DFT results

When Pb substituting for In (PbIn) in hexagonal Ag3In [P6_3/mmc] (1 in 6) is calculated with rev-vdW-DF2, the mean density of states in a window of roughly ±0.4 eV centred on EF is 0.319 states/eV per atom.